{"compound": "Be₆OS₅", "space_group": "P31m, No. 157", "method": "r2SCANh", "formation energy referenced to the P63mc phases of BeO and BeS [meV atom⁻¹]": 108.4}